We ran r2SCAN+rVV10 on MoO2Cl2 adsorbed on Si(111), with one H on each top Si atom (coverage 0.87 per nm², intact) (remark: at best metastable, as a reacted form is lower in r2SCAN+rVV10) and found that its shortest nonbonded distance from adsorbate Mo to surface H is 2.69 Å, its largest change in Mo-O bond length on adsorption is 0.005 Å and its largest change in Mo-Cl bond length on adsorption is 0.005 Å.
When Mo(C6H6)2 adsorbate on TiN(111) with a mixed O/O-H termination (2:1) that completely fills the next-layer N sites (intact molecule, surface coverage 1.08 nm^-2) is calculated with r2SCAN+rVV10 (remark: an idealized termination), the shortest nonbonded distance from adsorbate Mo to surface H is 2.94 Å and the largest change in Mo-C bond length on adsorption is 0.026 Å.